The (11-20) surface of Ti4CP2N (P-3m1) (6.3 Å film) was studied in LDA (remark: doubtful: it includes the strain energy of another functional's geometry), where its surface energy equals 2.7 J/m2.